crystal & system & method & remark & result \\
\hline
interstitial F in amorphous Ga-Zn oxide (Ga:Zn = 1:2) & at a site where it rests at charge -1 as a fluoride ion, with F bonded to Zn at 2.04 Å, Zn at 2.07 Å, Zn at 2.23 Å, Fermi level at the conduction band minimum, against ½F2 & DD-PBE0 & a learned potential made the glass; not checked against measurements; one site in one model & formation energy (charge -1) -4.16 eV \\
amorphous multicomponent oxide with In, Ga and Zn cations in a mole ratio of 4:2:3 & In atom (bonded to 6 O; 2.77 Å from the defect) at interstitial H (charge +1; as a hydroxyl; nearest metals Zn at 2.3 Å, Zn at 2.6 Å, Zn at 2.7 Å, In at 2.8 Å and In at 2.8 Å) & r2SCAN meta-GGA & not checked against measurements; a learned potential made the glass; without the cell's charged background, about 0.2 eV higher per unit of positive charge; with the core hole its sign may differ & initial-state In 1s binding-energy shift (relative to its element's mean in the defect-free film) 0.23 eV; initial-state In 1s binding-energy shift (relative to the same atom without the defect) 0.12 eV \\